Computed values

With HSEsol, we obtain for rhombohedral AuCu₂Sn₄(10-11) [R-3m] (11.2 Å film) an electronic density of states near the Fermi level (within about 0.2 eV) of 0.343 states/eV per atom.
With WC, we obtain for Mg_Cu in trigonal LaCuCdAs₂ [P3m1] (1 in 6) a theoretical ε(lowest unoccupied) − ε(highest occupied) of 0.000 eV.
With hybrid DFT (HSE06), we obtain for orthorhombic Sc₅SbSe₄(010) [Immm] (9.7 Å film) an electronic density of states near the Fermi level (within about 0.2 eV) of 0.448 states/eV per atom.
Calculations on Ag_Ir in hexagonal Ti₂IrAl₃ [P6₃/mmc] (1 in 6) with AM05 (remark: doubtful: it includes the strain energy of another functional's geometry) yield a ΔE_sub of 1.9 eV.
Calculations on a (010) film of MgSiPAs (about 8 Å thick ({110} on the underlying tetragonal axes)) with hybrid DFT (HSE06) yield an E_vac − E_VBM of 5.7 eV.
With DFT (PBEsol), we obtain for tetragonal SrIr₂Si₂(100) [I4/mmm] (16.4 Å film) a specific surface energy of 1.8 J m⁻².
When bulk SrS (Fm-3m) is measured, the band gap is 4.1 eV (298 K). Calculations on rock salt strontium sulfide(110) (8.4 Å film) with MS2 yield a theoretical VBM–CBM gap of 2.7 eV.
Calculations on Mg4Rh8AlSi3 [Pm-3m] with DFT (PBEsol) yield an electronic density of states near the Fermi level (within about 0.4 eV) of 0.238 states/eV per atom, a Voigt–Reuss–Hill shear modulus of 98.46 GPa, an E_VRH of 252.5 GPa, a highest zone-center phonon frequency of the computed cell of 410.6 1/cm, an energy relative to the composition-weighted average of MgRh₂Si and MgRh₂Al in their Fm-3m forms of -25.98 meV per atom and a ν (Hill average) of 0.282.
With DFT (r2SCAN), we obtain for rhombohedral AuBi₂Sb(10-10) [R-3m] (3.7 Å film) a mean nearest-neighbour (NN) spacing of 2.803 Å, a slab thickness between the outermost nuclei of 2.957 Å and a smallest interatomic separation of 2.681 Å.
Calculations on trigonal Pt₃CuAl₆ [P3m1] with mBEEF (remark: doubtful: it includes the strain energy of another functional's geometry) yield a ΔEf of -1.0 eV/atom.
With DFT (r2SCAN), we obtain for a neutral Rh-on-Bi antisite (5-fold site) in RhPt2Bi4 [C2/m] (28-atom cell) an average outward relaxation of the first-neighbor shell around the defect of -0.102 Å and a maximum atomic displacement in the host lattice of 0.207 Å.
With DFT (PBEsol), we obtain for Ru_Rh in rhombohedral La₆RhCo [R-3] (1 in 4) a ΔE_sub of 0.7 eV.
With DFT (r2SCAN), we obtain for a slab model of the (11-20) surface of ordered Mg₀.₂₅Zn₀.₇₅Te (about 11 Å thick, with S for the outermost Te) an electron affinity χ of 3.1 eV.
Calculations on imiterite (Ag₂HgS₂) with hybrid DFT (HSE06) yield a theoretical minimum direct band gap of 1.480 eV.
With DFT (LDA), we obtain for hexagonal ordered Ta₀.₆Nb₀.₄N [P-6m2] an electronic density of states near the Fermi level (within about 0.4 eV) of 0.129 states/eV per atom.
Calculations on orthorhombic Ca₂IrRhZn₄ [Amm2] with hybrid DFT (HSE06) yield a ΔEf of -0.4 eV/atom.
Calculations on Y_Ba in hexagonal BaAuSb [P6₃/mmc] (1 in 8) with DFT (r2SCAN) yield a lattice parameter a of 4.784 Å, a c-axis length of 9.175 Å, an average distance from the dopant site to its 12 nearest neighbors of 3.492 Å and a change in average atomic volume of -3.251 %.
Calculations on Te_Se (site 2 of 7) in monoclinic Be₃Cd₂Zn₂Se₇ [Cm] (1 in 21) with r2SCAN-L yield a theoretical maximum gap around the Fermi energy of 1.534 eV and a theoretical ε(lowest unoccupied) − ε(highest occupied) of 1.534 eV.
Calculations on orthorhombic Zr₆C₂O(010) [Pnnm] (5.6 Å film) with hybrid DFT (HSE06) yield an electronic density of states near the Fermi level (within about 0.2 eV) of 0.729 states/eV per atom.
Calculations on Cu6InO8Cl [Fm-3m] with DFT (PBEsol) yield an electronic density of states near the Fermi level (within about 0.4 eV) of 0.474 states/eV per atom.
With DFT (PBEsol), we obtain for the (11-20) surface of Mg2Ag3In [P-3m1] (4.7 Å film) a theoretical VBM–CBM gap of 0.0 eV.
Calculations on a slab model of the (110) surface of TiRu₂Ni₃Al₄ (about 8 Å thick) with DFT (PBEsol) yield an electronic density of states near the Fermi level (within about 0.2 eV) of 0.631 states/eV per atom.
With rev-vdW-DF2, we obtain for Si_Sn in α-tin monoxide (1 in 16) a ΔE_sub of 0.2 eV.
With vdW-DF2, we obtain for the (11-20) surface of Ti2Ru4PtAl3 [R3m] (4.3 Å film) (remark: doubtful: it includes the strain energy of another functional's geometry) a specific surface energy of 1.8 J m⁻².